DFT results

* In3GaP4 in P-43m, Te substituting for P, 6.25% Te: r²SCAN a 5.850 Å, average distance from the dopant site to its 4 nearest neighbors 2.825 Å, relative change in volume per atom 3.081 %
* trigonal Al2C4Mo3Ti3 in P3m1: PBE a 3.039 Å, c 18.69 Å
* orthorhombic Mg2O4Sn in Pbam: PBE a 5.214 Å, unit-cell parameter b 9.939 Å, c 3.109 Å, crystallographic density Dx 4.768 g cm⁻³, average nearest-neighbour interatomic distance 2.052 Å, minimum interatomic distance 2.024 Å [observed: Mg2O4Sn (spinel, Fd-3m): density = 4.864 g/cm³ (X-ray density)]
* trigonal S2SeSnTeW in P3m1: rVV10 a 3.579 Å, c 12.76 Å, crystallographic density Dx 6.724 g cm⁻³, average nearest-neighbour interatomic distance 2.633 Å, avg. distance from Se to its 3 NNs 2.754 Å, avg. distance from Te to its 3 NNs 2.791 Å
* cubic Al2Th in Fd-3m, Ge atom occupying an Al lattice site (GeAl), substituted fraction x = 1/16: r²SCAN a 8.028 Å, average distance from the dopant site to its 6 nearest neighbors 2.887 Å, relative change in volume per atom -0.278 %
* NaMnP in P4/nmm: PBEsol a 3.707 Å, c 7.025 Å
* rhombohedral GeSi9 in R3m, Al atom occupying a Si lattice site (AlSi) (site 9 of 9), substituted fraction x = 1/36: LDA a 3.843 Å, c 47.19 Å, average distance from the dopant site to its 4 nearest neighbors 2.411 Å, relative change in volume per atom 0.634 %
* NiIn2 in I4/mcm, Co substituting for Ni, 1 in 8: PBEsol a 6.343 Å, c 5.384 Å, average distance from the dopant site to its 10 nearest neighbors 2.691 Å, relative change in volume per atom -0.112 %
* orthorhombic MoNb in Cmm2, W atom occupying a Nb lattice site (WNb) (site 3 of 3), 16.7% W-doped: r²SCAN a 3.205 Å, unit-cell parameter b 4.558 Å, c 13.61 Å, average distance from the dopant site to its 8 nearest neighbors 2.762 Å, relative change in volume per atom -0.851 %
* trigonal S in P3221, Se on a lattice site (SeS), substituted fraction x = 1/27: PBE a 4.954 Å, c 4.444 Å, average distance from the dopant site to its 2 nearest neighbors 2.234 Å, relative change in volume per atom -0.031 %
* KNa2SbS4 in I-42m: PBEsol a 7.116 Å, c 7.681 Å, crystallographic density Dx 2.861 g cm⁻³, average nearest-neighbour interatomic distance 2.597 Å, minimum interatomic distance 2.359 Å
* ScVSe2Te2 in P-6m2, Bi substituting for Se, 1 in 8: PBE+D3(BJ) a 3.500 Å, c 13.47 Å, average distance from the dopant site to its 3 nearest neighbors 2.860 Å, relative change in volume per atom 2.909 %
* Mg2CdZn2O5 in R3m, Mn substituting for Zn (site 1 of 2), 16.7% Mn: PBE a 3.324 Å, c 41.39 Å, average distance from the dopant site to its 4 nearest neighbors 2.025 Å, relative change in volume per atom 0.387 %
* schafarzikite-type O4Sb2Zn, Al atom occupying a Zn lattice site (AlZn), substituted fraction x = 1/4: PBE a 8.469 Å, c 6.034 Å, average distance from the dopant site to its 6 nearest neighbors 1.946 Å, relative change in volume per atom -5.765 %
* tetragonal CdHg2Te4Zn in I-4, Ga atom occupying a Cd lattice site (GaCd), substituted fraction x = 1/4: PBEsol a 6.402 Å, c 12.73 Å, average distance from the dopant site to its 4 nearest neighbors 2.714 Å, relative change in volume per atom -0.037 %
* monoclinic CdO2Zn in Cm, (10-10) biaxial strain ε∥ = +3%, ordered-cell indexing: PBE a 5.708 Å, unit-cell parameter b 3.520 Å, c 6.120 Å